First-principles data

formula, space group, system, functional, remark, result
Mg₅Pt₃ (101) surface, "I4/mcm, No. 140", t_film = 9.4 Å, HSE06, doubtful: it includes the strain energy of another functional's geometry, surface energy σ 1.07 J/m2
PdAu₃In₂, "C2/m, No. 12", "Li incorporated on the Au sublattice (next to 8 Au, 3 In and 1 Pd), 1 of 18 replaced", r2SCAN, -, volumetric strain based on volume per atom -1.006 %
ordered ZnS₀.₆₂₅Se₀.₃₇₅, "Pmm2, No. 25", "neutral Se antisite on the S site (site 3 of 3), 32 atoms per supercell, pure elements as reference", r²SCAN+rVV10+SOC, -, ΔE_f 0.41 eV
YLu5Ru4Ni2, I4/mmm, -, HSE06, -, volume per atom 18.4 Å³ per atom
CuTi₂Sb₃, "P4̄m2, No. 115", "Sn incorporated on the Sb sublattice (5-fold site), 1 of 12 replaced", LDA, doubtful: it includes the strain energy of another functional's geometry, substitutional energy 0.60 eV
La₂Rh₂Ga (110) surface, "Cmce, No. 64", t_film = 5.1 Å, r²SCAN+SOC, -, vacuum work function 3.13 eV
Sr₂CdPAs, "Cmc2₁, No. 36", -, r2SCAN, -, volume per atom 28.1 Å³ per atom
ScTiPd₆, "P4/mmm, No. 123", "neutral Pd antisite on the Ti site, simulation box of 32 atoms", TM, doubtful, density of states N(E) averaged over approximately E_F ± 0.4 eV 0.775 states/eV per atom
V₅Ru₂ (100) surface, "C2/m, No. 12", t_film = 13.9 Å, BEEF-vdW, -, vacuum work function 4.11 eV
RhAu2Bi4, C2/m, "neutral Rh vacancy, 28-atom cell, from the pure elements", LDA, doubtful: it includes the strain energy of another functional's geometry, ΔE_f 0.49 eV
TlGeF₂Br, "P1̄, No. 2", "neutral Tl-site vacancy, 30 atoms per supercell, pure elements as reference", HSE06, doubtful: it includes the strain energy of another functional's geometry, ΔE_f 2.24 eV
ScIn2N3, P-3m1, "(10-10) surface, 5.6 Å film", r2SCAN, -, average nearest-neighbour interatomic distance 2.129 Å; geometric slab thickness excluding atomic radii 4.363 Å; closest atom–atom distance 2.060 Å
ordered LuAl₀.₅Ga₀.₅C, "Pm, No. 6", -, HSE06, -, volume per atom 15.3 Å³ per atom
Heusler ScPd2Al, Fm-3m, "(110) surface, 6.7 Å film", HSE06, doubtful: it includes the strain energy of another functional's geometry, surface energy σ 1.35 J/m2
titanium diselenide (TiSe₂), "Fd3̄m, No. 227", "(001) facet, t_film = 5.0 Å", HISS, -, ionisation energy 6.28 eV
Ag4Cu, R-3m, "(10-11) surface, 9.8 Å film", MACE-MPA-0 (machine-learned potential), -, surface energy σ 0.78 J/m2
Cs₂LiSb, "Cmcm, No. 63", "Ge incorporated on the Sb sublattice, 1 of 8 replaced", r2SCAN, -, unit-cell edge length a 11.66 Å; b 8.851 Å; c lattice constant 6.775 Å; average bond length at the dopant site (2 nearest neighbors) 2.628 Å; volumetric strain based on volume per atom -0.653 %
Mo₅B₃, "Fmmm, No. 69", "C incorporated on the B sublattice (10-fold site), 1 of 12 replaced", SG4, -, substitutional energy 2.00 eV
RuIr₃, "P4/mmm, No. 123", -, r²SCAN+rVV10, -, density of states N(E) averaged over approximately E_F ± 0.4 eV 0.866 states/eV per atom
Zn3Se2Te, I-4m2, "S substituting for Se, 1 in 10", DD-PBE0, -, calculated maximum bandgap in the neighbourhood of the Fermi energy 1.983 eV; calculated electronic gap between occupied and empty levels 1.983 eV
SrPdRuGe₂ (100) surface, "I4̄m2, No. 119", t_film = 6.3 Å, r²SCAN+SOC, -, vacuum work function 3.80 eV
ordered Mg₀.₂Cd₀.₈Se₀.₄Te₀.₆ (112̄0) surface, "R3m, No. 160", t_film = 8.9 Å, PBEsol, -, ionisation energy 5.55 eV
CrRh₂, "P6̄2m, No. 189", -, r2SCAN, -, density of states N(E) averaged over approximately E_F ± 0.2 eV 1.092 states/eV per atom
Ta2WMo6, C2/m, "(110) surface, 8.4 Å film", r2SCAN, -, vacuum work function 3.98 eV